DFT-r2SCAN run on orthorhombic Cu-Ag-Al compound Cu2AgAl (#59) finished: Fermi-level DOS projected onto Cu 3d orbitals (per eV per Cu atom) = 0.10, Fermi-level DOS projected onto Ag 4d orbitals (per eV per Ag atom) = 0.066, Fermi-level DOS projected onto Al 3p orbitals (per eV per Al atom) = 0.46
DFT-r2SCAN run on orthorhombic Ag2SbBS4 (#31) finished: elastic tensor component C44 = 6.0 GPa, elastic tensor component C55 = 21.8 GPa, elastic tensor component C66 = 14.4 GPa
DFT-r2SCAN run on orthorhombic K5SbO4F2 (#38) finished: formation energy from the elements = -2.11 eV/atom
DFT-HSE06 run on monoclinic Tl2YScS4 (thallium yttrium scandium sulfide) (#10) finished: calculated energy gap = 1.47 eV
DFT-r2SCAN run on Ir3Ga (I4/mmm) finished: bulk modulus B = 304 GPa
DFT-r2SCAN run on cubic CsPo2O6 (#227) finished: position of the highest-frequency peak in the oxygen NQR spectrum = 2.80 MHz
DFT-r2SCAN run on ScHfFeCo (F-43m) finished: density of states at the Fermi level with spin-orbit coupling = 0.29 per eV per atom, cohesive energy E_c including the spin-orbit interaction = 5.01 eV/atom
DFT-HSE06 run on rhombohedral Ba2ScWO6 (barium scandium tungsten oxide) (#166) finished: size of the largest magnetic moment inside any tungsten atomic sphere = 0.41 Bohr magnetons
DFT-r2SCAN run on rhombohedral Mg-In compound Mg3In2 (#166) finished: CIE 1976 lightness = 93, colour parameter a* = 0.00, b* coordinate in CIELAB colour space = -2, chroma C* = 2
DFT-r2SCAN run on tetragonal YAlGe (yttrium aluminum germanide) (#139) finished: density of states at the Fermi level = 0.41 per eV per atom
r²SCAN+rVV10 run on monoclinic C4H6AgF6N2Sb (#14) finished: mean Bader atomic volume of silver = 21.4 Å3, mean Bader atomic volume of antimony = 8.2 Å3, mean Bader atomic volume of carbon = 9.6 Å3, mean Bader atomic volume of nitrogen = 18.9 Å3, mean Bader atomic volume of hydrogen = 6.1 Å3, mean Bader atomic volume of fluorine = 16.1 Å3
DFT-r2SCAN run on tetragonal ordered Ba0.5Sr0.5Au (#123) finished: shortest Sr–Au bond length = 3.30 Å, shortest Ba–Au bond length = 3.46 Å
r²SCAN+U+rVV10 run on trigonal CsNiIrBr6 (cesium nickel iridium bromide) (#149) finished: magnetic moment = 0.22 μ_B/atom
r²SCAN+U run on monoclinic W3O13P2 (#11) finished: 5d-projected electron count per W site in the occupied bands = 3.2, occupied W 5d band centre relative to E_F = -6.19 eV, 3p-projected electron count per P site in the occupied bands = 1.0, occupied P 3p band centre relative to E_F = -7.89 eV, 2p-projected electron count per O site in the occupied bands = 4.8, occupied O 2p band centre relative to E_F = -5.48 eV
r²SCAN+U+rVV10 run on triclinic C12H18Co3N4O18 (#2) finished: average net Bader charge per N atom = -1.31 e, average net Bader charge per H atom = 0.59 e, average net Bader charge per Co atom = 1.46 e, average net Bader charge per C atom = 1.09 e, average net Bader charge per O atom = -1.26 e
DFT-r2SCAN run on rhombohedral HfZr2Al4C6 (hafnium zirconium aluminum carbide) (#166) finished: elastic shear modulus = 146 GPa, Young's modulus = 352 GPa, Poisson's ratio σ = 0.21, crystal density = 5.72 g/cm^3, bulk modulus = 201 GPa, universal anisotropy = 0.03
r²SCAN+rVV10 run on orthorhombic Y4PTe3 (#65) finished: elastic tensor component C11 = 120 GPa, elastic tensor component C12 = 27.0 GPa, elastic tensor component C13 = 66.4 GPa, elastic tensor component C22 = 155 GPa, elastic tensor component C23 = 23.1 GPa, elastic tensor component C33 = 125 GPa
r²SCAN+U run on trigonal TlMgNpCl6 (thallium magnesium neptunium chloride) (#163) finished: shortest Mg–Cl bond length = 2.52 Å, shortest Np–Cl bond length = 2.76 Å, shortest Tl–Cl bond length = 3.22 Å
DFT-r2SCAN run on La6NiGa2 (P-62m) finished: bulk resistivity times mean free path along the axis where the product is largest = 36.5 ×10⁻¹⁶ Ω m²
r²SCAN+rVV10 run on monoclinic Tl2CsSeF (#11) finished: b-axis electron effective mass = 0.20 m0, electron effective mass m_e* at 2° from a = 0.22 m0, effective mass of electrons at an angle of 2° to the normal of the ab plane = 1.3 m0
r²SCAN+rVV10 run on trigonal CsBiCdCl6 (cesium bismuth cadmium chloride) (#149) finished: principal EFG component V_zz at the Cs site = -4.13 ×10²¹ V/m², electric field gradient asymmetry η at the cesium nucleus = 0.00, Cs NQCC (absolute value) = 0.342 MHz, position of the highest-frequency peak in the cesium NQR spectrum = 0.073 MHz, principal EFG component V_zz at the Bi site = 0.83 ×10²¹ V/m², electric field gradient asymmetry η at the bismuth nucleus = 0.00
r²SCAN + SOC run on ScTiCoNi (F-43m) finished: scandium orbital moment m_orb for S ∥ a = -0.004 Bohr magnetons, cobalt orbital moment m_orb for S ∥ a = 0.042 Bohr magnetons, nickel orbital moment m_orb for S ∥ a = 0.035 Bohr magnetons
DFT-r2SCAN run on Zr5CoPt2 (Pbam) finished: real part of the dielectric function at 633 nm = -1.5, ε″(633 nm) = 20
DFT-r2SCAN run on hexagonal La3AgGa3Ge2 (lanthanum silver gallium germanide) (#189) finished: ε″ (interband, 3 eV) = 16, ε″ (interband, 5 eV) = 6.4
DFT-HSE06 run on tetragonal TiNi2Si2 (titanium nickel silicide) (#139) finished: calculated energy gap = 0.00 eV
DFT-r2SCAN run on orthorhombic Zn-Ga-Al compound Zn3Ga2Al3 (#71) finished: ε″ (interband, 0.5 eV) = 176, ε″ (interband, 0.75 eV) = 62, ε″ (interband, 1 eV) = 26, ε″ (interband, 1.25 eV) = 20, ε″ (interband, 1.5 eV) = 29, ε″ (interband, 2 eV) = 34
r²SCAN+rVV10 run on Sn5S2I6 (C2/m) finished: volume = 34.1 Å3/atom
r²SCAN+U run on monoclinic Na3CoCO7P (#4) finished: bulk modulus B = 71 GPa
DFT-r2SCAN run on MnZr2S4 (C2/m) finished: volume dependence of the magnetic moment, ∂ln m/∂ln V = 0.59, bulk modulus = 71.8 GPa
DFT-r2SCAN run on orthorhombic ZnInRhO4 (zinc indium rhodium oxide) (#74) finished: electron band mass = 0.53 m0
DFT-r2SCAN run on orthorhombic Y-Mg-Cu compound Y3Mg4Cu4 (#71) finished: reflectivity for light of wavelength 450 nm = 60 %, reflectivity for light of wavelength 550 nm = 67 %, reflectivity for light of wavelength 633 nm = 65 %, reflectivity for light of wavelength 650 nm = 64 %
DFT-HSE06 run on orthorhombic LiB6C (#38) finished: calculated smallest direct gap = 2.35 eV, calculated band-gap energy (incl. SOC) = 2.07 eV